DFT results

formula & system & theory & remark & ¹⁷O A_iso [MHz] & ¹⁷O dipolar hyperfine coupling T (A∥ = a_iso + 2T) [MHz] & ¹⁷O quadrupolar coupling constant CQ [MHz] & integrated spin magnetization in the atom's Voronoi volume [electrons] \\
\hline
m-hafnia & Irᵢ, charge 0, spin 1/2, about C1 symmetry, nucleus: O with 1 Ir at 2.08 Å and 3 Hf at 2.14 to 2.16 Å, 2.08 Å from the atom with the most spin & PBEsol on HSE06 geometries & this charge is never the stable one & -4.54 & -2.73 & -4.26 & 0.021 \\